Simulation summary

compound	symmetry	method	total magnetic moment per atom [μB/atom]
trigonal SrCuO6I	P312	r²SCAN	0.22